DFT results

the aqueous cleavage of the Si-O bond of Si(OH)2-O in the ring Si(OH)2O(SiH2O)3 (a cluster model of SiO2) by H3PO4 with H3O⁺, 3 further explicit waters, etchant at 1 mol/L, its parts already together, associative path; ωB97M-V/C-PCM//B3LYP-D4 (remark: this method missed its lab check; the change with temperature is unreliable); per-bond log10 TST rate (rate in s⁻¹) for 1 M preassociated etchant at T = 80 °C -0.3; per-bond log10 TST rate (rate in s⁻¹) for 1 M preassociated etchant at T = 160 °C 0.0
(0001)-oriented wurtzite Al0.67Sc0.33N between shorted (110)-oriented molybdenum electrodes, 8 cation planes thick, ordered alloy with zigzag chains of the rarer cation, bcc Mo strained to fit the film, single domain, with 1/3 F added for each outermost cation at its top interface, polarized toward the top interface; TASK on r2SCAN+rVV10 geometries (remark: not checked against measurements); change in conduction band offset at the top electrode relative to the stoichiometric interface -0.05 eV
Pt2Si in I4/mmm, freestanding NW (wire axis ∥ [100], D = 0.63 nm), 8 atoms per repeat, as Pt5Si3, 300 K, current along the wire; PBEsol on rescaled r2SCAN geometries (remark: not checked against measurements; partly reconstructed from the ideal cut; gapped, so only thermal carriers conduct and the value is very unsure); conductance in the ballistic limit 1.28 G₀; ballistic conductance per unit cross-sectional area 0.318 ×10¹⁵ S/m²; specific ballistic conductance (G/A) divided by its bulk value 0.636; σ/σ_bulk (same constant τ) 0.408
Fe cluster of 2 atoms on the Si(111) surface, each top Si site bearing a single CH3, unreacted with the surface; HSE06+D3(BJ)//r2SCAN+rVV10 (remark: the same calculation in r2SCAN+rVV10 missed its lab check; an atom lies within the surface; the lowest form lies wholly beneath the top layer; the flat form isn't level); heaped or upright form energy, taken relative to the flat-lying form 1.33 eV